{"compound": "orthorhombic Sr3Sb4", "space_group": "Fdd2", "method": "HSE06@PBE", "computed band gap [eV]": 0.72}